Within LAK on r2SCAN geometries, a Zn atom (neighbours O at 1.97, 2.02, 2.04 and 2.09 Å; H at 1.74 Å; nearest metal In at 2.99 Å; 1.74 Å from the defect) at interstitial H (charge 0; as H on metal; nearest metals Zn at 1.7 Å, Zn at 2.3 Å, Zn at 2.9 Å, Ga at 3.1 Å and In at 3.4 Å) in a-InGaZnO₄ at a low density of 5.24 g/cm³ (remark: a learned potential made the glass; this form is never the stable one in HSE06) is found to have a s-channel spin population in the atom's projector augmented-wave sphere of -0.001 electrons, an α minus β p-electron population in the atom's PAW sphere of 0.008 electrons and a d contribution to the atomic spin moment inside the PAW sphere of 0.081 electrons.